Computed values

Formula  Space group  Theory  Result
NaPoSeS  F222  PET-MAD-S 1.6 (machine-learned potential)  V/N 25.5 Å³/atom
GdTlSe2  R-3m  HSEsol  largest atomic spin magnetic moment 6.880 Bohr magnetons